Relaxed structures from a DFT study of the reaction CH3* → CH2* + H* on Mo(321) precovered with 7.2 CH3 per nm²

They can include metastable forms and reference structures, such as a clean host or a free molecule. Learned potentials proposed many of the starting structures, and made any amorphous part.

A slab (C8H24Mo66), relaxed in rev-vdW-DF2 with the first 30 atoms held:
98
Lattice="9.9571 0 0 -1.9914 11.1768 0 0 0 25" pbc="T T F"
Mo 0 0 6
Mo 7.966 1.863 6
Mo 5.974 3.726 6
Mo 3.983 5.588 6
Mo 1.991 7.451 6
Mo 0 9.314 6
Mo 2.987 0.532 6.841
Mo 0.996 2.395 6.841
Mo 8.961 4.258 6.841
Mo 6.97 6.121 6.841
Mo 4.978 7.983 6.841
Mo 2.987 9.846 6.841
Mo 5.974 1.065 7.683
Mo 3.983 2.927 7.683
Mo 1.991 4.79 7.683
Mo 0 6.653 7.683
Mo 7.966 8.516 7.683
Mo 5.974 10.379 7.683
Mo 8.961 1.597 8.525
Mo 6.97 3.46 8.525
Mo 4.978 5.322 8.525
Mo 2.987 7.185 8.525
Mo 0.996 9.048 8.525
Mo -0.996 10.911 8.525
Mo 3.983 0.266 9.366
Mo 1.991 2.129 9.366
Mo 0 3.992 9.366
Mo 7.966 5.854 9.366
Mo 5.974 7.717 9.366
Mo 3.983 9.58 9.366
Mo 6.982 0.809 10.239
Mo 5.007 2.661 10.223
Mo 3.002 4.531 10.224
Mo 1.019 6.395 10.205
Mo -0.992 8.263 10.223
Mo 6.989 10.113 10.224
Mo 0.041 1.307 11.066
Mo 8.002 3.178 11.069
Mo 6.017 5.025 11.061
Mo 4.016 6.904 11.059
Mo 2.028 8.768 11.051
Mo 0.026 10.638 11.06
Mo 4.984 0.011 11.88
Mo 3.003 1.877 11.896
Mo 1.008 3.746 11.862
Mo -0.989 5.591 11.886
Mo 6.963 7.465 11.872
Mo 4.982 9.322 11.888
Mo 7.955 0.458 12.739
Mo 3.991 4.233 12.729
Mo -0.004 7.92 12.707
Mo 5.954 2.341 12.847
Mo 1.965 6.073 12.784
Mo 7.94 9.794 12.836
Mo 4.954 6.663 13.431
Mo 2.956 8.569 13.446
Mo 0.961 10.364 13.446
Mo 1.012 1.164 13.484
Mo 8.959 2.919 13.451
Mo 7.005 4.89 13.489
Mo 3.924 1.613 14.347
Mo 0.009 5.367 14.338
Mo 1.928 3.464 14.357
Mo 7.895 7.136 14.361
Mo 5.879 9.001 14.358
Mo 3.86 10.843 14.366
C -0.838 10.608 14.948
C 7.16 3.161 14.96
H 6.367 2.382 15.098
H -1.648 9.836 15.058
H 8.073 2.694 15.432
H 0.058 10.127 15.432
H 0.854 0.275 15.621
H 6.868 4.012 15.628
H 3.383 4.304 15.928
H 7.292 0.465 16.006
C 3.56 3.204 16.001
H 4.665 3.152 16.046
H 0.686 6.83 15.983
C -0.427 6.913 16.006
H -0.573 8.013 16.006
C 5.48 10.544 16.038
H 6.585 10.492 16.101
C 4.6 0.343 16.204
C 0.672 4.102 16.206
C 6.593 7.713 16.189
H 5.491 7.835 16.317
H 3.517 0.526 16.378
H 0.826 3.016 16.399
H -0.411 4.238 16.405
H 6.737 6.629 16.392
H 2.715 10.432 16.416
H 5.153 0.905 16.974
H 3.162 2.852 16.965
H 1.228 4.672 16.967
H -0.791 6.518 16.968
H 7.09 8.285 16.989
H 5.067 10.16 16.984
